[time-dependent r2SCAN] MgSi23 [Pm-3n, #223]: position of the main maximum of −Im(1/ε) in TD-DFT = 15.5 eV
[time-dependent r2SCAN] GaPu2 [P63/mmc, #194]: position of the main maximum of −Im(1/ε) in TD-DFT = 13.7 eV
[time-dependent r2SCAN] Hf2CN [R-3m, #166]: position of the main maximum of −Im(1/ε) in TD-DFT = 22.7 eV
[time-dependent r2SCAN] Ir2MgSi2 [I4/mmm, #139]: position of the main maximum of −Im(1/ε) in TD-DFT = 21.6 eV
[time-dependent r2SCAN] Th2CeS3 [P-3m1, #164]: position of the main maximum of −Im(1/ε) in TD-DFT = 27.9 eV
[time-dependent r2SCAN] CuHg2BS4 [I-4]: position of the main maximum of −Im(1/ε) in TD-DFT = 19.9 eV
[time-dependent r2SCAN] MgCu2SiTeSe3 [Cm, #8]: position of the main maximum of −Im(1/ε) in TD-DFT = 16.8 eV
[time-dependent r2SCAN] FeMnNiO4 [Imma, #74]: position of the main maximum of −Im(1/ε) in TD-DFT = 24.5 eV
[time-dependent r2SCAN] AlLiSe2 [I-42d, #122]: position of the main maximum of −Im(1/ε) in TD-DFT = 16.4 eV
[time-dependent r2SCAN] RuY2O6 [P21/c, #14]: position of the main maximum of −Im(1/ε) in TD-DFT = 36.2 eV
[time-dependent r2SCAN] CuBSeS [Cc]: position of the main maximum of −Im(1/ε) in TD-DFT = 21.4 eV
[time-dependent r2SCAN] half-Heusler AlLiSi: position of the main maximum of −Im(1/ε) in TD-DFT = 14.9 eV
[time-dependent r2SCAN] Al5Rh [I4/mcm, #140]: position of the main maximum of −Im(1/ε) in TD-DFT = 16.6 eV
[time-dependent r2SCAN] Ca3MoO6 [P21/c]: position of the main maximum of −Im(1/ε) in TD-DFT = 36.4 eV
[time-dependent r2SCAN] GaFeMn [Pnma, #62]: position of the main maximum of −Im(1/ε) in TD-DFT = 19.4 eV
[time-dependent r2SCAN] GaTcRu2 [Fm-3m, #225]: position of the main maximum of −Im(1/ε) in TD-DFT = 26.4 eV
[time-dependent LDA] Pt5HfP [P4/mmm, #123]: position of the main maximum of −Im(1/ε) in TD-DFT = 27.0 eV
[time-dependent r2SCAN] Al2CaSi2 [P-3m1, #164]: position of the main maximum of −Im(1/ε) in TD-DFT = 15.0 eV
[time-dependent r2SCAN] GdTe2 [Immm, #71]: position of the main maximum of −Im(1/ε) in TD-DFT = 16.2 eV
[time-dependent r2SCAN] FeBi3O7 [P21, #4]: position of the main maximum of −Im(1/ε) in TD-DFT = 21.0 eV
[time-dependent r2SCAN] MnTi2B2 [P4/mbm, #127]: position of the main maximum of −Im(1/ε) in TD-DFT = 22.8 eV
[time-dependent r2SCAN] IrRuCa2O6 [P21/c, #14]: position of the main maximum of −Im(1/ε) in TD-DFT = 36.8 eV
[time-dependent r2SCAN] B1 RaSe: position of the main maximum of −Im(1/ε) in TD-DFT = 22.6 eV
[time-dependent r2SCAN] OsAg6Cl12 [R-3, #148]: position of the main maximum of −Im(1/ε) in TD-DFT = 22.7 eV